## non-crystalline InGaZnO4, Ga atom (bonded to 5 O; 3.17 Å from the defect) at an O vacancy (charge +2; the missing O was bonded to 2 In, 1 Ga and 1 Zn; nearest metals In at 2.3 Å, In at 2.3 Å, Zn at 2.5 Å, Ga at 2.9 Å and Ga at 3.2 Å)
HSE06 on r2SCAN geometries results
remark: such values missed their lab check; a learned potential made the glass
nuclear quadrupole coupling constant C_Q of ⁷¹Ga: -15.4 MHz